Calculated properties

Compound, Space group, Case, Functional, Remark, Result
indium gallium zinc oxide, No. 10, "V_{Ga}–Si_{Ga}, ordered-cation model, ground-state structure for each q", hybrid DFT (HSE06), not checked against measurements, "relaxation volume (charge state -2, electron reservoir at the VBM) 2.0 Å3; relaxation volume for q = -2, EF at the CBM -5.4 Å3; formation energy shift per percent of tensile biaxial (001) strain, q = -2, at EF = EV -117 meV/%; strain sensitivity of the charged-state formation energy at the VBM, q = -2, uniaxial tensile stress along [100], signed per unit tensile strain 12 meV/%"
the gas-phase reaction Al(CH3)3 + Si(OH)(NH2)3 → Al(OSi(NH2)3)(CH3)2 + CH4, -, second reactant: a molecular model of a silanol on nitride; surface modeled: silicon nitride, ωB97X-D3(BJ), -, interatomic distance R(H-C) of the newly created bond in the second product 1.10 Å; Mayer bond order (MBO) of the newly formed H–C bond in the second product 1.00
rhodium aluminide, No. 221, "suspended 0.81 nm diameter [111]-oriented nanowire, 20 atoms per unit cell, composition Al10Rh10", RPBE on rescaled r²SCAN geometries, this method missed its lab check on elements' work functions, Φ 4.30 eV
F-covered amorphous HfO2 (6.7 F atoms/nm²), -, "ligand transfer F* + Hacac → acac* + HF, which hands acac to a top Hf atom (originally bonded to 5 F and 1 O), 1.19 nm² surface cell", r²SCAN+rVV10, "not checked against measurements; one patch of a glass that a learned potential made; the surface is metastable, as it has a lower form", "reactant adsorption energy before reaction (negative means binding) -1.64 eV; reaction energy to the adsorbed products, referenced to the separated reactants, excluding desorption -0.73 eV; energy of reaction from isolated reactants to desorbed products, with the surface in its most stable structure found -0.44 eV"
amorphous oxide of In and Zn in the atomic ratio 1:1, -, "In atom (bonded to 6 O; 2.62 Å from the defect) at interstitial H (charge -1; as a hydroxyl; nearest metals Zn at 2.3 Å, In at 2.5 Å, In at 2.6 Å, In at 2.8 Å and In at 2.8 Å)", HSE06 on r²SCAN geometries, "such values missed their lab check, which had only other elements; a learned potential made the glass; metals trap two of the electrons, and in HSE06 such forms are almost never as stable as charge +1; includes a lasting rearrangement of the glass", QCC C_Q for In-115 -205 MHz
pair of neutral Y and Hg atoms in vacuum, -, "spin treatment: unrestricted, state: lowest found", scalar-relativistic r²SCAN, -, expectation value of S² at a separation of 0.35 Å 0.75; expectation value of S² at a separation of 0.4 Å 3.76; expectation value of S² at a separation of 0.45 Å 8.76; expectation value of S² at a separation of 0.5 Å 8.75; expectation value of S² at a separation of 0.6 Å 8.75; expectation value of S² at a separation of 0.7 Å 3.76
Pd adatom on W(110), -, -, r²SCAN+rVV10, this method missed its lab check on metal adatoms, "E_ads (vs. isolated atom, negative = bound) -5.093 eV"
titanium incorporated on the silicon sublattice at the [1-10]-axis (112) symmetric tilt grain boundary of C11b-phase MoSi2, -, 1.22 at/nm² of solute, DFT (PBEsol), not checked against measurements, "segregation energy at the most favourable site relative to the corresponding bulk MoSi2 site, negative if bound -1.41 eV"
gas-phase dissociative electron attachment e⁻ + RhCp → Rh + Cp⁻, -, -, PBE0-D3(BJ)//ωB97X-D3(BJ), not checked against measurements; a ground state's spin is unsure; an atom's spin-orbit lowering may be too small, thermochemical onset at 0 K 1.35 eV
gaseous GeCl4(PMe3), -, name: tetrachloro(trimethylphosphine)germanium, ωB97M-V//ωB97X-D3(BJ), not checked against measurements, vertical ionization potential 9.48 eV; adiabatic ionisation energy (cation relaxes to weakly associated fragments) 7.43 eV; EA_v 0.62 eV; electron affinity E(optimized neutral) − E(optimized anion) 1.79 eV; VDE of the anion 2.86 eV
substitutional As on the Si sublattice at the (211) twin boundary in C11b WSi2, -, areal solute density 1/0.85 nm⁻², DFT (PBEsol), not checked against measurements, "change in ideal work of separation per segregant atom, Rice-Wang thermodynamic model, segregant remaining at its as-fractured site (negative if embrittling) -0.33 eV"
a 3-atom Mo cluster on Pt(111), -, "lowest form found, unreacted with the surface", DFT (PBEsol), the same calculation in r2SCAN+rVV10 missed its lab check, "island binding energy per atom with respect to well-separated adatoms (> 0 if bound) 0.56 eV; dissociation energy for loss of one atom as an isolated adatom 1.22 eV; energy per metal atom referenced to the bulk phase of the metal 1.12 eV; per-atom atomisation energy of the adsorbed cluster into gas-phase atoms, leaving the clean slab 6.00 eV"
clean Ru(0001) surface, -, "C atom (in C13H17HfO; bonded to H, 2 C and Hf; one of 6 alike) of reacted Hf(MeCp)2Me(OMe) (split into C13H17HfO (on Ru) and CH3 (on Ru)), coverage = 0.63/nm2", PBEsol ΔSCF on r²SCAN+rVV10 geometries, "not checked against measurements; other products may be lower; a charge-transfer final state, so the main line may lie higher", "core-level C 1s binding-energy shift (relative to C bonded to H, 2 C and Hf in gaseous Hf(MeCp)2Me(OMe), 1.41, 1.42 and 2.49 Å from its heavy neighbours, after adding the adsorbate-free surface's work function) -0.18 eV"
clean CoSi2(111) surface with Si–Co–Si trilayer termination, -, "P atom (bonded to 3 H, and to Co of the surface) of intact adsorbed PH3, coverage = 0.91/nm2", r²SCAN ΔSCF on r²SCAN+rVV10 geometries, not checked against measurements, "P 2p3/2 chemical shift from phosphorus bonded to 3 H in the free PH3 molecule, vacuum-referenced by adding the adsorbate-free surface's work function -1.01 eV; initial-state contribution to ΔCEBE(P 2p3/2) w.r.t. P bonded to 3 H in an isolated PH3 molecule, with the work function φ of the adsorbate-free slab added 2.29 eV; relaxation contribution to the P 2p3/2 chemical shift relative to P bonded to 3 H in the free PH3 molecule, after addition of the adsorbate-free substrate's work function -3.30 eV"
the reaction Mo(NH)(OH)* → MoO(NH)* + H* on Mo/N-terminated β-Mo2N(001), -, -, r²SCAN+rVV10//rev-vdW-DF2, the same calculation in rev-vdW-DF2 missed its lab check, barrier height from the adsorbed reactant to the transition state 0.92 eV
a Si dangling bond (backed by two Si and one O) near the interface of Al2O3/SiO2 on Si(001), -, "0.5 Å into the Si from interface 4, the lower (001) face of Si against SiO2", DFT (r2SCAN), one site in one model; the same calculation in HSE06 failed its lab check, (+1/0) charge transition level above the Si VBM 0.14 eV
aqueous equilibrium [MoO3(OH)]⁻ + C9H7NO ⇌ [MoO3(C9H6NO)(H2O)]⁻, -, "ligand, in any protonation state: 8-hydroxyquinolinate", ωB97M-V/SMD//B3LYP-D4 with 12 explicit outer waters, "not checked against measurements, and ωB97M-V/SMD's mean absolute error on binding constants is 1.8 log units", decadic logarithm of Keq at 25 °C 5.5; standard reaction Gibbs energy at 25 °C -31.4 kJ/mol
a 3-atom Ni cluster on monolayer WS2, -, lowest flat-lying form, r²SCAN+rVV10, -, "d_min(Ni-Ni) in the cluster 3.02 Å; nearest-neighbour distance to surface S 2.08 Å; cluster net charge from Bader analysis 0.99 e; Hirshfeld-partitioned net spin moment on the supported cluster 0.0 Bohr magnetons; binding energy of the cluster to the surface, relative to the free cluster in the same frozen geometry (positive if bound) 6.72 eV"
"amorphous SiO2 with a methylated surface, used as a model of SiOCH, having 2.8 Si-CH3 and 1.4 OH per square nanometer", -, "reaction O-H* + Ru(EtCp)2 → O-Ru(EtCp)* + EtCpH (Ru(EtCp)2 = bis(ethylcyclopentadienyl)ruthenium) at a full inhibitor layer of HCOOH (bound by HCOOH + OH* → CHO2* + H2O; 1.4 per nm²), less one molecule per cell,, 1.45 nm² supercell", r²SCAN+rVV10, one patch of a glass that a learned potential made; the slab may have a lower form, QTAIM charge of the reacting O atom at the transition state -1.45 e; QTAIM charge of the reacting H atom at the transition state 0.42 e; QTAIM charge of the reacting Ru atom at the transition state 0.81 e; QTAIM charge of the reacting C atom at the transition state -0.18 e
amorphous 1:3:2 indium-gallium-zinc oxide, -, "Zn atom (bonded to 4 O; 3.05 Å from the defect) at an O vacancy (charge +2; the missing O was bonded to 3 Ga; nearest metals Ga at 1.9 Å, Ga at 1.9 Å, Ga at 2.4 Å, Zn at 2.7 Å and Zn at 3.1 Å)", LAK on r²SCAN geometries, "such values missed their lab check; a learned potential made the glass; the sign means little, as η is near 1", C_Q (e²qQ/h) of ⁶⁷Zn 28.7 MHz
Si–F bond cleavage in SiH3-F by OH⁻ in aqueous solution, -, "associative pathway, 3 additional explicit waters, etchant concentration 1 mol/L", ωB97M-V/C-PCM//B3LYP-D4, this method missed its lab check, "G(reactant complex) − G(separated reactants) at 25 °C 34.8 kJ/mol; G_rel of the intermediate (adduct, 25 °C, separated reactants as reference) -30.0 kJ/mol; ΔG‡(TS2) with respect to the separated reactants for Si–F bond scission at 25 °C -14.6 kJ/mol; ΔG(separated reactants → product complex) at 25 °C -33.5 kJ/mol"
the gas-phase ligand exchange TiCl4 + AlH3 → TiHCl3 + AlH2Cl, -, -, collision-limit rate theory on CCSD(T)//ωB97X-D3(BJ), "not checked against measurements; no saddle was found, and the real rate may be far lower", "upper limit to log₁₀ k at 100 °C (high-pressure limit, k in cm³ molecule⁻¹ s⁻¹) -9.6; upper limit to log₁₀ k at 200 °C (high-pressure limit, k in cm³ molecule⁻¹ s⁻¹) -9.4; upper limit to log₁₀ k at 300 °C (high-pressure limit, k in cm³ molecule⁻¹ s⁻¹) -9.4; upper limit to log₁₀ k at 400 °C (high-pressure limit, k in cm³ molecule⁻¹ s⁻¹) -9.3"
adsorbate layer of N(CH3)2 on Al3Ta(110) with Al termination, -, surface cell area 1.4 nm², rev-vdW-DF2, -, Φ(θ = 2.9 nm⁻²) 3.22 eV; average net Bader charge on each adsorbate at 2.9 nm^-2 -0.94 e; Φ(θ = 3.6 nm⁻²) 3.10 eV; average net Bader charge on each adsorbate at 3.6 nm^-2 -0.94 e; Φ(θ = 4.3 nm⁻²) 3.00 eV; average net Bader charge on each adsorbate at 4.3 nm^-2 -0.94 e
SrMgPt, Pnma, "r2SCAN structure, axes b < a < c", PBEsol + Boltzmann transport with a constant relaxation time, the same calculation in r2SCAN missed its lab check on Hall coefficients for a constant mean free path; the mean Hall coefficient's sign depends on the scattering that is assumed, "ordinary low-field Hall coefficient RH for B ∥ a at 295 K (negative for electrons) -1.09 ×10⁻¹⁰ m³/C; ordinary RH at 295 K (H ∥ b, low-field limit, negative if electron-like) 4.93 ×10⁻¹⁰ m³/C; 295 K low-field ordinary Hall coefficient (B along c, electrons negative, holes positive) -0.718 ×10⁻¹⁰ m³/C; ordinary Hall effect (OHE) coefficient averaged over orientations at 295 K (weak field, negative for electrons) 1.04 ×10⁻¹⁰ m³/C"